Simulation summary

Q: What does PBEsol give for Cd3BeS3Se (R3m) (+1.5% shear strain between [1-100] and [11-20])?
A: The strain energy E<sub>s</sub> is 0.429 meV/atom and the stress in shear is 0.392 GPa.

Q: What does PBE give for TiTa<sub>5</sub>Ru<sub>6</sub> (P2/m) (-1% biaxial strain in the (010) plane)?
A: The density of electronic states g(E) within roughly 0.4 eV on either side of the Fermi level is 0.622 states/eV per atom, the strain energy E<sub>s</sub> is 3.859 meV/atom and the average of the two in-plane principal stresses (tension taken as positive) is -3.953 GPa.

Task: estimate the PBE result for TaNb3O8 (P2/m).
Answer: density of electronic states g(E) within roughly 0.4 eV on either side of the Fermi level 0.437 states/eV per atom

Task: estimate the PBE result for InAl3N4 (Pm).
Answer: d<sub>min</sub>(Al–first shell) 1.850 angstrom and maximum distance from Al to its first-shell neighbors 1.968 angstrom

Q: What does r²SCAN give for HfRhGe (P-62m) (-2% biaxial strain in the (0001) plane)?
A: The density of electronic states g(E) within roughly 0.2 eV on either side of the Fermi level is 0.495 states/eV per atom and the average of the two in-plane principal stresses (tension taken as positive) is -5.872 GPa.

Q: What does rev-vdW-DF2 give for Ga<sub>2</sub>TeSe (P3m1)?
A: The G<sub>VRH</sub> is 17.29 GPa, the Young's modulus (Voigt–Reuss–Hill average) is 42.71 GPa, the C<sub>11</sub> is 77.74 GPa, the C<sub>12</sub> is 20.46 GPa and the C<sub>13</sub> is 10.69 GPa.

Q: What does PBEsol give for AuCuSn2 (P-3m1) (-1.2% uniaxial strain along [0001])?
A: The volume per atom is 20.2 A^3/atom.

Q: What does revPBE give for NbTa<sub>2</sub>O<sub>6</sub> (P-3m1) (+2.4% biaxial strain in the (0001) plane)?
A: The density of electronic states g(E) within roughly 0.2 eV on either side of the Fermi level is 0.492 states/eV per atom.

Q: What does SevenNet-0 (machine-learned potential) give for In2Al2NAs3 (Pm) (+2.4% uniaxial strain along [100], other dimensions held)?
A: The strain energy E<sub>s</sub> is 2.865 meV/atom and the uniaxial tensile stress (negative in compression) is 1.751 GPa.

Task: estimate the PBE+D3(BJ) result for Mo<sub>4</sub>SeTe<sub>7</sub> (Pm).
Answer: volume per atom 23.7 A^3/atom

Q: What does r²SCAN give for a sheet of MoTe2 (+1.6% uniaxial strain in its plane, at right angles to a shortest lattice vector, other dimensions held) (remark: without LO-TO splitting)?
A: The maximum zone-center phonon frequency (no LO-TO splitting) is 291 cm-1.

Q: What does vdW-DF-cx give for TaW3Se5Te3 (Pm) (remark: doubtful: it includes the strain energy of another functional's geometry)?
A: The E<sub>form</sub> is -0.41 eV/atom.